At the PBEsol level, Rb$_{2}$MgCaF$_{6}$ (Fm$\bar{3}$m) shows a Hill-averaged shear modulus G$_{H}$ of 35.32 GPa, a Hill-averaged Young's modulus of 89.03 GPa, a C$_{11}$ of 121.8 GPa, a C$_{12}$ of 32.00 GPa and a C$_{44}$ of 30.06 GPa.